Computed values

## Ti8Mo2Os (C2/m)
r²SCAN results
crystal density: 7.14 g/cm3
decomposition energy ΔEd (compound minus competing phases): 26 meV/atom
cohesive energy Ec: 5.35 eV/atom
DOS at EF: 0.98 per eV per atom

## Fe2Pd5 (I4/mmm)
r²SCAN results
mean atomic volume: 14.3 A^3/atom

## monoclinic BaRh2Si9 (C2/c, no. 15)
HSE results
theoretical band gap: 0.34 eV

## palmierite-type Ba3Nb2O8
a fit to the RPA's screening (on r2SCAN's bands) results
screening parameter μ: 1.36 Å⁻¹

## Nb3Se2 (I4/mmm)
optB86b-vdW results
formation energy: -0.62 eV/atom

## monoclinic caesium tungstate (001) surface (C2/m, no. 12)
r2SCAN+rVV10 results
E_surf: 0.24 J/m^2

## pyrochlore Y2Pt2O7 (110) surface
r2SCAN+rVV10 results
depth of the conduction band minimum below the vacuum level in semilocal DFT: 3.61 eV
semilocal IP: 5.46 eV

## tetragonal AgCd2GaTe4 (I-4, no. 82)
HSE results
theoretical minimum direct band gap: 1.24 eV

## rhombohedral Hf4CN3 (R-3m, no. 166)
r²SCAN results
elongation of the Wulff shape: 1
degree of flatness of the equilibrium particle shape: 1.01
mean surface energy of the equilibrium morphology: 1.78 J/m^2
formation energy ΔEf for a 5 nm crystallite: -1.531 eV/atom
sphericity of the equilibrium crystal shape: 0.83

## La16Ga16O47Se (C2)
HSE results
mean atomic volume: 12.0 A^3/atom

## cubic strontium dinitrate (Pa-3, no. 205)
r²SCAN results
crystal density: 3.00 g/cm3
decomposition energy ΔEd (compound minus competing phases): -354 meV/atom
cohesive energy Ec: 4.33 eV/atom
experimental value: density 2.986 g/cm³ (single crystal, 293 K)

## α-hafnium molybdate, scheme: MBD-FI, parts: layers
HSE06+MBD-FI (on r2SCAN+D4's structures) results
exfoliation energy at the HSE06+MBD-FI level: 28.4 meV/Å^2

## cubic Sc3Se3S (I4_132, no. 214)
r²SCAN results
crystal density: 4.35 g/cm3
decomposition energy ΔEd (compound minus competing phases): 28 meV/atom
cohesive energy Ec: 5.23 eV/atom
DOS at EF: 0.42 per eV per atom

## Y2IrO6 (P212121)
r²SCAN results
compression modulus: 78 GPa

## YSc2AsTe3 (P21/m), (001) surface
r²SCAN results
remark: on (001), O next to Y, H to Te and Y
energy barrier for dissociating gaseous H2O on the surface (r²SCAN): 0.14 eV

## orthorhombic Na3AlP2 (110) surface (Ibam, no. 72)
r2SCAN+rVV10 results
E_surf: 0.61 J/m^2